triclinic Y₁₇Bi₆GaO₃₆ (P1) was studied in r2SCANh, where its calculated band gap in the presence of spin-orbit coupling equals 3.37 eV and its mass density equals 6.22 g/cm3. trigonal LiTi₃Te₆ (P3̄1m) was studied in r2SCAN+rVV10, where its mean surface energy of the equilibrium morphology equals 0.42 J/m2, its Wulff area ratio A_{hkl}/A_total for the dominant form equals 32 %, its flatness of the Wulff construction equals 1.75, its Wulff shape elongation equals 1, its particle sphericity from the Wulff construction equals 0.88 and its E_form (5 nm NP) equals -0.800 eV atom⁻¹.